Simulation summary

Si(001)-2×1 with adsorbed H on all spectator sites, band of the Ge-C stretch of CH3 bonded to Ge (mixed with the motion of the slab's own bonds; one mode per cell) at the reacting site after the step SiH3CH3(g) → SiH3* + CH3* (at the two atoms of one dimer (bare Ge and bare Ge)), A$_{cell}$ = 2.4 nm² by r2SCAN+rVV10 (remark: not checked against measurements; this method's intensities are noisy on Si and Ge, and weak ones by twofold or more; the product may have lower forms) => infrared intensity I$_⊥$ (per cell, field perpendicular to the surface plane) 2.3 km/mol
a-SiO$_2$ with 4.1 surface OH sites per nm², band of the O-H stretch of hydrogen-bonded OH bonded to Si (the highest in wavenumber of 3 such; one mode per cell) at the reacting site after the step O-H* + SiMe3(NMe2) → O-SiMe2(NMe2)* + CH4, A$_{cell}$ = 1.5 nm² by r2SCAN+rVV10 (remark: not checked against measurements; one small patch, and a learned potential made the glass; noisy force constants; the product may have lower forms) => infrared intensity I$_⊥$ (per cell, field perpendicular to the surface plane) 14 km/mol